First-principles data

Task: estimate the DFT (PBE) result for O substituting for N (site 2 of 4) in α-Si3N4 (P31c) (1 in 16) (remark: doubtful).
Answer: net spin moment of the cell 0.405 μB and largest spin moment on one atom 0.035 μB

Q: What does DFT (LDA) give for the (11-20) surface of WC-type NbN (P-6m2) (8.9 Å film)?
A: The density of states within about 0.2 eV of the Fermi level is 0.578 states/eV per atom.

Measurements on undoped GaAs (phase not stated) find a band gap of 1.43 eV (near room temperature).
Q: What does DFT (PBEsol) give for the F_i[0] defect in 2H-GaAs (36-atom simulation cell)?
A: The calculated widest gap near the Fermi level is 0.388 eV and the calculated gap between filled and empty levels is 0.000 eV.

Task: estimate the vdW-DF-C09 result for a 2D form of Zr3TiSe8 (#25) (2L) (remark: doubtful).
Answer: ionization potential 5.87 eV

Task: estimate the SevenNet-l3i5 (machine-learned potential) result for TiMoSi2 (#31).
Answer: shear modulus (Hill average) 62.94 GPa and Young's modulus (Hill average) 168.0 GPa

Q: What does hybrid DFT (HSE06) give for Zn2SSe(11-20) surface (#160) (4.0 Å thin film)?
A: The ionization potential is 6.66 eV.

Task: estimate the DFT (PBE) result for CaGeSi(11-20) surface (#160) (7.8 Å thin film).
Answer: mean distance to the nearest neighbour 2.606 Å, distance between the film's outermost nuclei 6.323 Å and shortest distance between two atoms 2.395 Å

Q: What does hybrid DFT (HSE06) give for the Zn_Al defect (site 2 of 2) in Al5GaN6 (#157) (with 20% zinc)?
A: The calculated widest gap near the Fermi level is 4.453 eV and the calculated gap between filled and empty levels is 0.000 eV.

Task: estimate the DFT (LDA) result for the (101) surface of BaCr2As2 (I4/mmm) (7.6 Å film) (remark: not the ground state).
Answer: density of states within about 0.2 eV of the Fermi level 0.762 states/eV per atom, spin polarisation near the Fermi level -3.27 % and largest spin moment on one atom 3.337 μB

Task: estimate the DFT (PBE) result for the C_N defect (site 2 of 6) in InAlN2 (#8) (substituted fraction x = 1/18).
Answer: lattice constant a 11.10 Å, lattice constant b 3.349 Å, lattice constant c 9.430 Å, mean distance from the doped site to its 4 nearest neighbours 2.046 Å and change in volume per atom 0.978 %

Q: What does optB88-vdW give for LiGaS2(110) surface (#122) (10.0 Å thin film)?
A: The electron affinity is 3.62 eV.

Q: What does DFT (PBE) give for the (110) surface of Au5Ag (C2/m) (10.9 Å film)?
A: The work function is 4.90 eV.